Simulation summary

compound	symmetry	functional	remark	result
Ba2CaPd9	R-3m	r2SCAN meta-GGA	-	plasma frequency ω_p 2.59 eV; root-mean-square Fermi velocity 2.45 ×10⁵ m/s; ρ_0 × λ 23.2 ×10⁻¹⁶ Ω m²; minimum plasma frequency 2.00 eV; largest principal plasma frequency 2.85 eV; electrical resistivity times electron mean free path (ρ·λ) for transport along the best axis 20.2 ×10⁻¹⁶ Ω m²
TlSbSeS	P-1	HSE06 hybrid DFT	-	calculated direct gap E_g^dir 1.43 eV; calculated band-gap energy (incl. SOC) 1.18 eV; calculated spin-orbit-corrected direct band-gap energy 1.39 eV
Ba2YGeTe5	Cmc21	r2SCAN+rVV10	-	DOS at E_F with SOC 0.07 per eV per atom
C13H5F5O2	P21	r2SCAN+rVV10	-	conduction-band density-of-states effective mass 12 mₑ; conduction-band effective DOS at 300 K 1.1e+21 cm^-3; energy offset of the second conduction band from the first 0.00 eV; m_h 10 mₑ; valence-band density-of-states effective mass 13 mₑ; valence-band effective DOS at 300 K 1.2e+21 cm^-3
TlSc(SeO4)2	C2/m	r2SCAN meta-GGA	-	mean atomic volume 16.7 A^3/atom
PbVO3Cl	Pnma	r2SCAN+rVV10 shifted to the HSE06 gap	-	refractive index n_a at 589 nm 2.38; index of refraction for b-polarized light (589 nm) 2.46; refractive index at 589 nm for light polarized along c 2.34
SrNi2V2O8	I41cd	r2SCAN+U	-	modulus of elasticity in shear 51.5 GPa; elastic modulus (E) 132 GPa; Poisson coefficient 0.28; density 4.67 g/cm3; bulk modulus 99.0 GPa; elastic anisotropy (universal index) 0.03
HfVAl	Imma	r2SCAN meta-GGA	-	Hf 5d orbital occupancy per atom 3.0; centroid of the occupied Hf 5d PDOS (E_F = 0) -1.73 eV; V 3d orbital occupancy per atom 3.9; centroid of the occupied V 3d PDOS (E_F = 0) -1.39 eV; Al 3p orbital occupancy per atom 2.5; centroid of the occupied Al 3p PDOS (E_F = 0) -2.84 eV
Sr2Ag4InBi3	P-4m2	r2SCAN+rVV10	-	density 8.33 g/cm3
Rb4Pa3PuS12	Im-3m	r2SCAN+rVV10	-	energy above the ground-state hull 56 meV per atom; crystal binding energy relative to isolated atoms 4.93 eV atom⁻¹; density 4.87 g/cm3; ΔH_f (incl. SOC) -1.723 eV atom⁻¹
Ca2Sc3S6	C2/m	r2SCAN meta-GGA	-	Sc 3d orbital occupancy per atom 1.7; S 3p orbital occupancy per atom 5.0; centroid of the occupied S 3p PDOS (E_F = 0) -4.44 eV
Tl3LaPu2S6	C2/m	r2SCAN+rVV10	-	Pu–S nearest-neighbor distance 2.80 Å; La–S nearest-neighbor distance 2.88 Å; Tl–S nearest-neighbor distance 3.20 Å
Zr5Sb4	P63/mcm	r2SCAN meta-GGA	-	mean atomic volume 22.2 A^3/atom
HfCuGa	P63/mmc	r2SCAN meta-GGA	-	Ga 4p orbital occupancy per atom 2.7; centroid of the occupied Ga 4p PDOS (E_F = 0) -2.83 eV
Fe6RhPt	P4/mmm	r2SCAN meta-GGA	-	density of states at the Fermi level 0.47 per eV per atom
Sc2CoAl8	P4/mmm	r2SCAN meta-GGA	-	heat of formation -0.48 eV atom⁻¹
La2NiPd3As4	P-4m2	r2SCAN meta-GGA	-	Pd–As nearest-neighbor distance 2.50 Å; Ni–As nearest-neighbor distance 2.52 Å; La–Ni nearest-neighbor distance 3.27 Å
Mg16ZnAl12	Cm	r2SCAN meta-GGA	-	mean net atomic charge of Mg from Bader analysis 1.39 e; mean net atomic charge of Zn from Bader analysis -1.41 e; mean net atomic charge of Al from Bader analysis -1.74 e
SrNiRh2Ga4	R-3m	r2SCAN meta-GGA	-	mean net atomic charge of Sr from Bader analysis 1.35 e; mean net atomic charge of Ni from Bader analysis -0.15 e; mean net atomic charge of Rh from Bader analysis -0.98 e; mean net atomic charge of Ga from Bader analysis 0.19 e
Sc3RhPd2Sn3	P-62m	r2SCAN meta-GGA	-	Sn 5s orbital occupancy per atom 1.4; centroid of the occupied Sn 5s PDOS (E_F = 0) -8.07 eV; Sn 5p orbital occupancy per atom 3.0; centroid of the occupied Sn 5p PDOS (E_F = 0) -3.15 eV
MgMoB4	Immm	r2SCAN meta-GGA	-	Mo 4d orbital occupancy per atom 5.1; centroid of the occupied Mo 4d PDOS (E_F = 0) -3.63 eV; B 2p orbital occupancy per atom 2.7; centroid of the occupied B 2p PDOS (E_F = 0) -5.15 eV
PrNdCu2O2S2	P4mm	HSE06 hybrid DFT	4f levels left out	calculated bandgap energy 2.88 eV
K2Pt3US6	Fmmm	r2SCAN meta-GGA	-	local magnetic moment on U 1.84 μ_B
Mn13Cr3O32	C2/m	r2SCAN+U	-	hole band mass in a direction inclined at 10° to [100] 3.2 mₑ; effective mass of holes in the b direction 7.4 mₑ; effective mass of holes at 10° to the ab-plane normal 21 mₑ